Calculated properties

We ran PBE on orthorhombic ordered Mg$_{0.5}$Zn$_{0.5}$Br$_{2}$ (#65) and found that its calculated band gap is 2.17 eV. We ran PBE+D3(BJ) on tetragonal ordered In$_{0.25}$Ga$_{0.25}$Al$_{0.5}$N (#121) (+2.25% [100]/[001] shear strain) and found that its calculated band gap is 1.85 eV. When W2V2S5Te3 (Cm) ((100) in-plane biaxial strain of -1.2%) is calculated with PBE+D3(BJ), the calculated band gap is 0.00 eV. We ran PBEsol on tetragonal HfZrTiGeO$_{8}$ (#82) and found that its calculated band gap is 3.18 eV.